First-principles data

At the HSE06 level, La2LuNbO7 (Ama2) shows a mean distance from Lu to its 4 nearest neighbours of 2.244 Å.